Calculated properties

With SevenNet-l3i5 (machine-learned potential), we obtain for tetragonal Ti2La2O5Se [P4/mmm, tetragonal] a volume of 14.7 Å³/atom. Calculations on monoclinic tin silicide Sn2Si3 [C2/m, monoclinic] with r2SCAN yield a calculated band gap of 0.41 eV.